Simulation summary

We ran DFT (r2SCAN) on a Ga atom (bonded to 5 O at 1.85 to 2.22 Å) in amorphous InGaZnO4 (cooled at 3 K/ps) (defect-free, quenched sample 2) (remark: such values missed their lab check; a learned potential made the glass) and found that its ⁷¹Ga quadrupolar coupling constant C_Q is -17.6 MHz and its asymmetry parameter of the nuclear quadrupole interaction is 0.56.